Computed values

hexagonal Zr3Ir2PtAl3 in P-62m, No. 189 / DFT-r2SCAN / average interband contribution to Im(ε) in the 800–2500 nm range: 27
monoclinic Y6P2Te3S in C2/m, No. 12 / r2SCAN+rVV10 / average interband contribution to Im(ε) in the 800–2500 nm range: 12